DFT results

With r2SCAN+rVV10//rev-vdW-DF2, we obtain for *CH3CH2CHC → *CH3CHCHC + *H over Ir(111) (remark: not checked against measurements) a ΔrE for separately adsorbed species of -0.06 eV.

Calculations on the reaction HfCl4 → HfCl3* + Cl* at a full inhibitor layer of HCOOH (bound by HCOOH → CHO2* + ½ H2; 7.6 per nm²), less one molecule per cell, on pristine Ru(0001) (1.57 nm² cell) with r2SCAN+rVV10 (remark: not checked against measurements; the inhibitors move aside, over an unknown barrier) yield a reaction energy from the separated reactants to the adsorbed products of -0.74 eV.

Calculations on gaseous Ge(O)Me (name: methyloxogermanium) with ωB97M-V without VV10//ωB97X-D3(BJ) (remark: not checked against measurements) yield a static isotropic electronic polarizability α_iso of 7.63 Å³.

With r2SCAN, we obtain for an In atom (bonded to 4 O; to 6 O without the defect; 2.49 Å from the defect) at an O vacancy holding one H (charge +1; as H on metal; the missing O was bonded to 4 In; nearest metals In at 1.9 Å, In at 2.2 Å, In at 2.5 Å, Zn at 2.9 Å and In at 2.9 Å) in amorphous In-Zn mixed oxide with a molar In-to-Zn ratio of 1:2 (remark: not checked against measurements; a learned potential made the glass; without the cell's charged background, about 0.2 eV higher per unit of positive charge; with the core hole its sign may differ) an initial-state In 1s core-level binding energy shift relative to the In average in the defect-free film of 0.39 eV and an initial-state contribution to the In 1s binding energy shift, referenced to the same atom with no defect present of 0.35 eV.

Calculations on an O atom (neighbours Ga at 1.85 Å (which has 4 O), Ga at 1.89 Å (4 O), In at 2.15 Å (6 O); 2.51 Å from the defect) at an O vacancy (charge +2; the missing O was bonded to 2 Ga and 1 Zn; nearest metals Zn at 1.6 Å, Ga at 2.3 Å, Ga at 2.3 Å, Ga at 2.6 Å and Ga at 3.2 Å) in amorphous InGaZnO4 with HSE06 on r2SCAN geometries (remark: such values missed their lab check; a learned potential made the glass) yield a C_Q(¹⁷O) of 4.61 MHz and a quadrupole asymmetry parameter η of 0.40.

With rev-vdW-DF2 on r2SCAN+rVV10 geometries, we obtain for the reaction Si-C + HF → Si-F + H-C of one molecule with one Si-C bond in organosilicate glass (SiCOH) with 25% of its bridges as Si-CH2-Si (Si32C16O48H32 model) (mean over 3 typical bonds) (remark: the same calculation in r2SCAN+rVV10 missed its lab check on reaction energies; the glass is a bond-switching model) a ΔrE relative to the infinitely separated molecule and glass, negative if exoergic of -0.62 eV.

With CCSD(T)//PBE0-D3(BJ), we obtain for the gas-phase reaction Sn(NMe2)4 + NH3 → Sn(NH2)(NMe2)3 + HNMe2 (remark: not checked against measurements) a ΔH_rxn at 298 K of 2.8 kJ/mol.

Calculations on an isolated Ag⁰–Ir⁰ atom pair (lowest electronic state found) with scalar-relativistic r2SCAN yield an energy separation of the two lowest-lying electronic configurations found at an internuclear distance of 1 Å of 0.50 eV, an energy separation of the two lowest-lying electronic configurations found at an internuclear distance of 1.1 Å of 0.66 eV, an energy separation of the two lowest-lying electronic configurations found at an internuclear distance of 1.2 Å of 0.10 eV, an energy separation of the two lowest-lying electronic configurations found at an internuclear distance of 1.3 Å of 0.04 eV, an energy separation of the two lowest-lying electronic configurations found at an internuclear distance of 1.4 Å of 0.13 eV and an energy separation of the two lowest-lying electronic configurations found at an internuclear distance of 1.5 Å of 0.25 eV.

Calculations on In on Si's site next to interstitial Fe in diamond cubic Si (space group Fd-3m) (charge +1, spin 2, about Cs symmetry, nucleus: Si with 4 Si at 2.35 to 2.40 Å and 1 Fe at 2.74 Å, 2.74 Å from the atom with the most spin, mean of 2 alike) with DD-PBE0 on HSE06 geometries yield a spin density integrated over the atom's Voronoi cell of 0.036 electrons.

Calculations on the reaction Si-CH3 + HCl → Si-Cl + CH4 of one molecule with one Si-CH3 bond in organosilicate glass (SiCOH) with one methyl group to three Si (modelled as Si30C10O55H30) (at one 1.83 Å bond picked as typical, with the attacked Si bonded to 3 O and 1 C, and the leaving C to 3 H and 1 Si at angles of 109°, 111° and 112° to the bond) with r2SCAN+rVV10 (remark: the glass is a bond-switching model) yield a ZPE correction to the energy of the unreacted molecule next to the bond (relative to the free gas and bare glass) of 0.06 eV, a ZPE correction to the barrier measured from the separated reactants (free gas and empty glass) of 0.06 eV and a ZPE correction to the reaction energy (relative to the free gas and the empty glass, by-product removed to the gas phase) of 0.07 eV.

Calculations on one In atom on free-standing graphene with a divacancy whose 4 rim atoms are replaced by N with rev-vdW-DF2 on r2SCAN+rVV10 geometries (remark: the same calculation in r2SCAN+rVV10 missed its lab check) yield a −ΔE_ads at the most stable site, relative to the free atom of 3.74 eV, a saddle-point energy for passing through, measured from the free-atom limit of -2.31 eV, a ΔE_min (ref. adatom on pristine sheet) of -2.80 eV and a relative energy of the pass-through transition state (zero: adatom on pristine sheet) of -1.36 eV.

Calculations on the perovskite modification of SrTiO3 ((110) film at +0.5% biaxial strain, space group P1) with r2SCAN+rVV10 (remark: not checked against measurements; its symmetry isn't settled) yield a mean strontium–ligand distance of 2.748 angstrom, a minimum Sr bond distance d_min of 2.638 angstrom, an ECoN(Sr) of 11.6, a Δr_max(Sr) from the ideal site of 0.06 angstrom, a mean titanium–ligand distance of 1.950 angstrom and a minimum Ti bond distance d_min of 1.893 angstrom.

With r2SCAN+rVV10, we obtain for a free-standing HfO2 slab (parent phase: tetragonal P42/nmc, orientation: (110), cation layers: 6) (indexed on a 3.6 × 3.6 × 5.2 Å cell, with 2 HCl taken up on each face per 26 Å² cell) (remark: the same calculation in HSE06 missed its lab check; it may have no barrier to the lower form; sensitive to the arrangement of H; only metastable; the k-mesh can miss a band edge) an ionisation energy I from bulk Ev (mean of top and bottom faces) of 8.91 eV.

Calculations on the aqueous cleavage of the Hf-O bond of Hf(OH)3-OAl(OH)2(H2O) (a cluster model of doped or mixed HfO2) by HF with H3O⁺ (3 further explicit waters, etchant at 1 mol/L, its parts already together, a path on which the metal first binds the new group) with ωB97M-V/C-PCM//B3LYP-D4 (remark: this method missed its lab check; the change with temperature is unreliable; the metal has fewer neighbors than in many solids, so may react far more easily than its film; the metal may hold too few waters; ωB97M-V's barriers on metals are below measured ones; forms with a further bridge, which can be much lower, were left out) yield a base-10 logarithm of the per-bond Eyring rate in s⁻¹ at 80 °C and a pre-associated etchant concentration of 1 mol L⁻¹ of 5.5.

With DLPNO-CCSD(T)/CBS//B3LYP-D4 plus ωB97M-V/SMD solvation, we obtain for the aqueous Si(OSiH3)2(OH)-OSiH3 + HF reaction (Si–O cleavage, SiO2 cluster model) (3 further explicit waters, etchant at 1 mol/L, associative path) (remark: this method missed its lab check) a Gibbs free energy barrier at 25 °C (largest rise from the reactants or any preceding minimum) of 72.9 kJ/mol and a log10(k_Eyring/s⁻¹) per bond at 25 °C with 1 mol/L etchant of 0.0.

With r2SCAN-D4//ωB97X-D3(BJ), we obtain for the gas-phase dissociative electron attachment e⁻ + AlMe2(SH) → AlMe(SH)⁻ + CH3 (remark: not checked against measurements) a thermochemical reaction threshold ΔE(0 K) of 1.99 eV.